Simulation summary

transition-state theory on optB88-vdW//r²SCAN+rVV10 run on bare (111) face of copper, reaction Ru(tmm)(CO)3 → Ru(tmm)(CO)2* + CO* (Ru(tmm)(CO)3 = tricarbonyl(trimethylenemethane)ruthenium) at a full inhibitor layer of ethanol (bound by EtOH → C2H5O* + ½ H2; 4.7 per nm²), at a gas pressure of 10 Pa, in a 1.48 nm² simulation cell (remark: not checked against measurements; the inhibitors move aside, over an unknown barrier; the top may be a constrained point on the way into the layer; with estimated vibrations) finished: Arrhenius parameter Ea for the rate constant from the adsorbed state at 250 °C = 1.51 eV, log10 of the rate constant from the adsorbed state in s⁻¹ at 250 °C = -1.9, common logarithm of the rate coefficient for the reverse process (per second) at 250 °C = 7.0, lg(rf / s⁻¹) per site, reverse reaction excluded, T = 250 °C = -11.7
transition-state theory on rev-vdW-DF2//r²SCAN+rVV10 run on pristine (100) surface of TiN, reaction [C4H9S]* + InMe3 → Me* + [C4H9S]InMe2 (InMe3 = trimethylindium) at a full inhibitor layer of butanethiol (bound by BuSH → C4H9S* + ½ H2; 5.6 per nm²), less one molecule per cell,, at a gas pressure of 10 Pa, in a 1.78 nm² simulation cell (remark: not checked against measurements; from a constrained structure, not a true saddle; its electronic state is in doubt; the products lie above the transition state; the reference layer relaxed to a lower form; the top may be a constrained point on the way into the layer; with estimated vibrations) finished: Arrhenius parameter Ea for the rate constant from the adsorbed state at 250 °C = 0.56 eV, log10 of the rate constant from the adsorbed state in s⁻¹ at 250 °C = 5.8
transition-state theory on HSE06-D3(BJ)//r²SCAN+rVV10 run on dried amorphous SiO2 surface exposing strained Si sites (free OH density 1.4 nm⁻²), reaction RuCp2 → Ru(C5H5)* + C5H5* (opening one of the surface's Si-O bonds; RuCp2 = bis(cyclopentadienyl)ruthenium), at a gas pressure of 10 Pa, in a 1.45 nm² simulation cell (remark: r2SCAN+rVV10 missed its lab check on sticking probabilities; an unconfirmed saddle; one patch of a glass that a learned potential made; the slab has a lower form; with estimated vibrations) finished: Arrhenius parameter Ea for the rate constant from the adsorbed state at 250 °C = 1.17 eV, log10 of the rate constant from the adsorbed state in s⁻¹ at 250 °C = 0.9, common logarithm of the rate coefficient for the reverse process (per second) at 250 °C = 7.6, lg(rf / s⁻¹) per site, reverse reaction excluded, T = 250 °C = -3.8
transition-state theory on rev-vdW-DF2//r²SCAN+rVV10 run on amorphous HfO2 with 6.7 OH/nm², reaction O-H* + MoO2Cl2 → O-MoO2Cl* + HCl at a full inhibitor layer of bis(dimethylamino)dimethylsilane (bound by SiMe2(NMe2)2 + H* → SiC4H12N* + C2H7N; 1.7 per nm²), less one molecule per cell,, at a gas pressure of 10 Pa, in a 1.19 nm² simulation cell (remark: not checked against measurements; a lower path may exist; from a constrained structure, not a true saddle; includes a rearrangement of the surface; one patch of a glass that a learned potential made; the top may be a constrained point on the way into the layer; with estimated vibrations) finished: Arrhenius parameter Ea for the rate constant from the adsorbed state at 400 °C = 0.77 eV, log10 of the rate constant from the adsorbed state in s⁻¹ at 400 °C = 7.4, common logarithm of the rate coefficient for the reverse process (per second) at 400 °C = 9.2, decadic logarithm of the reaction probability per incident molecule at 400 °C = -1.6